compound; case; method; remark; quadrupole coupling C_Q of ²H [MHz]; field-gradient asymmetry η
amorphous InGaZnO4; "H atom (neighbours In at 1.92 Å (which has 5 O), In at 2.25 Å (5 O); nearest O at 2.75 and 2.80 Å) at an O vacancy holding one H (charge -1; as H on metal; the missing O was bonded to 3 In and 1 Ga; nearest metals In at 2.1 Å, In at 2.3 Å, Ga at 2.4 Å, In at 2.6 Å and Ga at 3.7 Å)"; r2SCAN; "such values missed their lab check, which had only other elements; a learned potential made the glass; metals trap two of the electrons, and in HSE06 such forms are almost never as stable as charge +1"; 0.028; 0.57